## orthorhombic CuGaO6Sn2 (Pmm2)
PBE+U results
calculated band-gap energy: 0.00 eV

## rhombohedral BrINi (R3m), +2% biaxial strain parallel to (0001), zero out-of-plane strain
rev-vdW-DF2 results
total magnetic moment per atom: 0.00 μ_B/atom